Calculated properties

pristine Ru(0001), reaction Ru(cymene)(chd) → Ru(cymene)* + chd* (Ru(cymene)(chd) = (1,3-cyclohexadiene)(p-cymene)ruthenium), 1.01 nm² supercell
functional: r2SCAN+rVV10
remark: not checked against measurements
annealed-surface reaction energy, separated reactants to adsorbed products: -4.32 eV

amorphous Si₃N₄ with 4.3 NH₂ and 4.3 NH per 100 Å² of surface, reaction [C2H3O2]* + Mo(NtBu)2(NMe2)2 → NMe2* + [C2H3O2]Mo(NtBu)2(NMe2) (Mo(NtBu)2(NMe2)2 = bis(tert-butylimido)bis(dimethylamido)molybdenum) at a full inhibitor layer of acetic acid (bound by AcOH + NH2* → C2H3O2* + NH3; 4.3 per nm²), less one molecule per cell,, supercell area 1.16 nm², p_gas = 10 Pa
functional: transition-state theory on ωB97M-V//r2SCAN+rVV10
remark: not checked against measurements; an unconfirmed saddle; its edge-sharing tetrahedra may be unusually reactive; one patch of a glass that a learned potential made; the slab has a lower form; with estimated vibrations
base-10 logarithm of the per-site net rate in s⁻¹ at 150 °C, assuming no competing reactions: -20.7
base-10 logarithm of the per-site net rate in s⁻¹ at 250 °C, assuming no competing reactions: -18.0
base-10 logarithm of the per-site net rate in s⁻¹ at 350 °C, assuming no competing reactions: -16.2

single Ta atom on freestanding pristine monolayer 1T-SnS₂
functional: r2SCAN+rVV10
remark: this method missed its lab check; may not be converged
penetration transition-state energy vs. free atom: -5.07 eV
energy of the penetration transition state referenced to bulk Ta: 3.23 eV

Si nitride Si-N bond cleavage by HF + H₃O⁺ (Si(NHSiH₃)₃-NH₂ cluster, water as solvent), reactants plus 3 explicit H2O, preformed etchant complex conc. 1 M, associative mechanism
functional: PBE0-D3(BJ)/SMD//B3LYP-D4
remark: this method missed its lab check; the change with temperature is unreliable; ωB97M-V's Si-N barriers are far below those from measured etch rates
lg(k/s⁻¹) per bond from Eyring theory at 80 °C and c(preassociated etchant) = 1 mol/L: 6.9

N-terminated (101̄1) surface of epsilon-phase TaN containing one Br-on-Ta point defect at a depth of 3.7 Å, Br does not stay on-site when relaxed
functional: r2SCAN+rVV10 on rescaled rev-vdW-DF2 geometries
remark: the same calculation in rev-vdW-DF2 missed its lab check on pure metals; metastable, as a structure with a displaced host atom lies over 1 eV lower
Br-for-Ta substitutional energy with μ(Br) = E(HBr, gas) − ½E(H₂, gas) and μ(Ta) = E(solid Ta) per atom: 9.57 eV

melt-quenched amorphous InGaZnO₄ (quench rate 270 K/ps), O atom (bonded to 1 In and 3 Zn; 3.78 Å from the defect) at an O vacancy (charge 0; the missing O was bonded to 2 In and 2 Zn; nearest metals Zn at 1.5 Å, Zn at 1.9 Å, In at 1.9 Å, In at 2.4 Å and Ga at 3.5 Å)
functional: r2SCAN
remark: not checked against measurements; a learned potential made the glass; with the core hole its sign may differ
initial-state O 1s binding energy relative to the average for oxygen in the defect-free film: -0.10 eV
O 1s BE shift (initial state only, same atom, defective minus pristine): -0.23 eV

gaseous W(CO)2(PH3), name: dicarbonyl(phosphine)tungsten
functional: ωB97M-V//ωB97X-D3(BJ)
W 6s contribution to the orbital occupied by the extra electron at the optimized anion geometry: 48 %
W 5d contribution to the orbital occupied by the extra electron at the optimized anion geometry: 11 %
C 2s contribution to the orbital occupied by the extra electron at the optimized anion geometry: 6 %
C 2p contribution to the orbital occupied by the extra electron at the optimized anion geometry: 4 %
contribution from outside the free atoms' occupied shells to the extra electron's orbital in the optimised anion: 24 %
root-mean-square radius of the excess electron's orbital at the optimized anion geometry: 2.2 Å

bare W(110), reaction Mo(PhEt)2 → C16H19Mo* + H* (by C-H scission; Mo(PhEt)2 = bis(ethylbenzene)molybdenum) at a full inhibitor layer of 3-hexyne (bound by hexyne → C6H9* + ½ H2; 3.4 per nm²), 1.48 nm² cell, gas at 10 Pa
functional: transition-state theory on optB88-vdW//r2SCAN+rVV10
remark: not checked against measurements; a structure isn't fully relaxed; with estimated vibrations
log10 of the probability of reaction per gas-surface collision at 250 °C: -14.8